DFT results

| formula | space group | case | method | remark | calculated band gap [eV] |
|---|---|---|---|---|---|
| Li2BaSiTe4 (100) | I-42m | 3.7 Å thick layer | HSEsol | - | 2.38 |
| TiSnPtS6 | R3 | sheet, 4 layers | r²SCAN+D3(BJ) | doubtful: the cells may differ in a second way, such as a distortion that only some of them made, so their differences needn't come from the stated change | 0.90 |